Computed values

Calculations on hole carriers in GaSnO(BO3) (Pnma) with r²SCAN+SOC yield a S (900 K, doping 1e+18 cm⁻³) of 717 μV/K, a S (900 K, doping 1e+19 cm⁻³) of 519 μV/K, a S (900 K, doping 1e+20 cm⁻³) of 322 μV/K and a S (900 K, doping 1e+21 cm⁻³) of 138 μV/K. With HSE06+SOC, we obtain for n-type carriers in CaSeO4 (I41/a) a S (900 K, doping 1e+18 cm⁻³) of -555 μV/K, a S (900 K, doping 1e+19 cm⁻³) of -358 μV/K and a S (900 K, doping 1e+20 cm⁻³) of -174 μV/K. Calculations on n-type carriers in In3SiF7 (Cm) with r²SCAN+SOC yield a S (900 K, doping 1e+18 cm⁻³) of -663 μV/K, a S (900 K, doping 1e+19 cm⁻³) of -465 μV/K, a S (900 K, doping 1e+20 cm⁻³) of -270 μV/K and a S (900 K, doping 1e+21 cm⁻³) of -103 μV/K. With r²SCAN+SOC, we obtain for n-type carriers in Ta2NbO7F (Cmmm) a S (900 K, doping 1e+18 cm⁻³) of -650 μV/K, a S (900 K, doping 1e+19 cm⁻³) of -452 μV/K, a S (900 K, doping 1e+20 cm⁻³) of -261 μV/K and a S (900 K, doping 1e+21 cm⁻³) of -92 μV/K.